Calculated properties

tetragonal Al₃AgAs₂Se₂ (space group P-4m2, No. 115)
functional: DFT (r2SCAN)
remark: doubtful
lattice contribution to the c-axis thermal conductivity at 300 K: 0.953 W/(m·K)

SnGeSe4 (space group I-4)
functional: DFT (r2SCAN)
remark: doubtful
lattice contribution to the c-axis thermal conductivity at 300 K: 2.780 W/(m·K)

delafossite CuScO₂ (space group R-3m, No. 166), uniaxial [0001] strain of -2.4%
functional: DFT (r2SCAN)
remark: doubtful: two programs disagree under PBEsol
lattice contribution to the c-axis thermal conductivity at 300 K: 24.32 W/(m·K)

tetragonal Sr₃BN₃ (space group P4/mmm, No. 123)
functional: DFT (PBEsol)
remark: doubtful
lattice contribution to the c-axis thermal conductivity at 300 K: 3.115 W/(m·K)

rhombohedral strontium hafnate (space group R-3, No. 148)
functional: DFT (PBEsol)
remark: doubtful
lattice contribution to the c-axis thermal conductivity at 300 K: 5.554 W/(m·K)
experimental value: SrHfO3 (perovskite): thermal conductivity = 5.2 W/(m K) (polycrystal, 298 K, corrected to 100% theoretical density)

trigonal ZnHg₂CaS₄ (space group P3m1, No. 156)
functional: DFT (r2SCAN)
remark: doubtful
lattice contribution to the c-axis thermal conductivity at 300 K: 0.461 W/(m·K)

hexagonal Y₂CN₂O₂ (space group P6₃/mmc, No. 194)
functional: DFT (PBEsol)
remark: doubtful: two programs disagree under PBEsol
lattice contribution to the c-axis thermal conductivity at 300 K: 4.517 W/(m·K)

Mg2CdP2 (space group P3m1)
functional: DFT (PBEsol)
remark: doubtful: two programs disagree under PBEsol
lattice contribution to the c-axis thermal conductivity at 300 K: 1.789 W/(m·K)

ferroelectric LiTaO3 (space group R3c)
functional: DFT (PBEsol)
remark: doubtful
lattice contribution to the c-axis thermal conductivity at 300 K: 7.618 W/(m·K)
experimental value: thermal conductivity = 4.4 W/(m K) (trigonal)

HfPtS4 (space group P-3m1)
functional: r2SCAN+D3(BJ)
remark: doubtful
lattice contribution to the c-axis thermal conductivity at 300 K: 1.780 W/(m·K)

trigonal AsSeCl (space group P3m1, No. 156)
functional: rev-vdW-DF2
remark: doubtful
lattice contribution to the c-axis thermal conductivity at 300 K: 1.252 W/(m·K)

tetragonal In₆P₅As (space group P-4m2, No. 115)
functional: DFT (r2SCAN)
remark: doubtful
lattice contribution to the c-axis thermal conductivity at 300 K: 28.95 W/(m·K)

trigonal lithium hexafluorohafnate (space group P-31m, No. 162)
functional: DFT (r2SCAN)
remark: doubtful: two programs disagree under PBEsol
lattice contribution to the c-axis thermal conductivity at 300 K: 4.447 W/(m·K)

CdZnGa4O8 (space group R3m)
functional: DFT (r2SCAN)
remark: doubtful
lattice contribution to the c-axis thermal conductivity at 300 K: 5.480 W/(m·K)

tetragonal ZnCdMg₂Te₄ (space group I-42m, No. 121)
functional: DFT (r2SCAN)
remark: doubtful
lattice contribution to the c-axis thermal conductivity at 300 K: 6.249 W/(m·K)

CuAu-ordered GaAlN₂ (space group P-4m2, No. 115)
functional: DFT (r2SCAN)
remark: doubtful: two programs disagree under PBEsol
lattice contribution to the c-axis thermal conductivity at 300 K: 122.3 W/(m·K)

tetragonal ZnMg₂O₃ (space group I4/mmm, No. 139)
functional: DFT (r2SCAN)
remark: doubtful
lattice contribution to the c-axis thermal conductivity at 300 K: 14.36 W/(m·K)

rhombohedral GeSi₄C₅ (space group R3m, No. 160)
functional: DFT (r2SCAN)
remark: doubtful
lattice contribution to the c-axis thermal conductivity at 300 K: 112.8 W/(m·K)

MgHg2Zn2S5 (space group R3m)
functional: DFT (r2SCAN)
remark: doubtful: two programs disagree under PBEsol
lattice contribution to the c-axis thermal conductivity at 300 K: 0.634 W/(m·K)

rhombohedral Al₂Sc₃N₅ (space group R-3m, No. 166)
functional: DFT (PBEsol)
remark: doubtful
lattice contribution to the c-axis thermal conductivity at 300 K: 20.25 W/(m·K)

Cd2Zn3S3Se2 (space group R3m)
functional: DFT (r2SCAN)
remark: doubtful
lattice contribution to the c-axis thermal conductivity at 300 K: 3.932 W/(m·K)

tetragonal In₂AgAsSe₂ (space group I-4m2, No. 119)
functional: DFT (PBEsol)
remark: doubtful
lattice contribution to the c-axis thermal conductivity at 300 K: 1.278 W/(m·K)

trigonal GeSi₃ (space group P3m1, No. 156)
functional: DFT (r2SCAN)
remark: doubtful: two programs disagree under PBEsol
lattice contribution to the c-axis thermal conductivity at 300 K: 58.77 W/(m·K)
experimental value: Si0.75Ge0.25 (alloy, amorphous): thermal conductivity = 0.76 W/(m K) (298 K, cross-plane, sputtered film)

tetragonal YTeBr (space group P4/nmm, No. 129)
functional: DFT (PBEsol)
remark: doubtful: two programs disagree under PBEsol
lattice contribution to the c-axis thermal conductivity at 300 K: 1.802 W/(m·K)